Calculated properties

[r2SCAN] BeLi₂O₂ in I4̄2d, neutral O vacancy: M_tot(with vacancy) − M_tot(pristine) = 0.00 μ_B
[r2SCAN] Pd₇Se₂ in P2₁/c, neutral Se vacancy: M_tot(with vacancy) − M_tot(pristine) = 0.00 μ_B
[r2SCAN] Zr₂UC₃ in Fddd, neutral C vacancy: M_tot(with vacancy) − M_tot(pristine) = 2.57 μ_B
[r2SCAN] Pb2ZrTiO6 in P4mm, neutral O vacancy: M_tot(with vacancy) − M_tot(pristine) = 0.00 μ_B
[r2SCAN] Pd₃Co₂Fe in P4/mmm, neutral Fe vacancy: M_tot(with vacancy) − M_tot(pristine) = -2.3 μ_B
[r²SCAN+rVV10] AlGeSe in R-3m, neutral Se vacancy: M_tot(with vacancy) − M_tot(pristine) = 0.00 μ_B
[r2SCAN] La₁₃Cs₁₁N₂S₂₃ in Pm, neutral La vacancy: M_tot(with vacancy) − M_tot(pristine) = 1 μ_B
[r2SCAN] Pd3Se4 in Fd-3m, neutral Se vacancy: M_tot(with vacancy) − M_tot(pristine) = 0.00 μ_B
[r2SCAN] Si2AsH4 in R-3, neutral Si vacancy: M_tot(with vacancy) − M_tot(pristine) = 0.00 μ_B
[r2SCAN] Al₃₂Co₁₅Zr₁₂ in R3m, neutral Co vacancy: M_tot(with vacancy) − M_tot(pristine) = -0.39 μ_B
[r2SCAN] In₃Ag₈ in C2/m, neutral In vacancy: M_tot(with vacancy) − M_tot(pristine) = 0.00 μ_B
[r2SCAN] L12 Cu3Ag in Pm-3m, neutral Cu vacancy: M_tot(with vacancy) − M_tot(pristine) = 0.00 μ_B
[r2SCAN] Ti11Mo10Al59 in P2/m, neutral Mo vacancy: M_tot(with vacancy) − M_tot(pristine) = -1.31 μ_B
[r²SCAN+U] Ti₂Al₆Mg₆SrO₂₀ in R3̄, neutral O vacancy: M_tot(with vacancy) − M_tot(pristine) = 2 μ_B
[r2SCAN] In₁₄Mg₉GeS₃₂ in R3m, neutral In vacancy: M_tot(with vacancy) − M_tot(pristine) = 0.44 μ_B
[r2SCAN] Zn₂Mg₂Ba₂B₃As₄N₃ in P1̄, neutral N vacancy (remark: unsure): M_tot(with vacancy) − M_tot(pristine) = 0.00 μ_B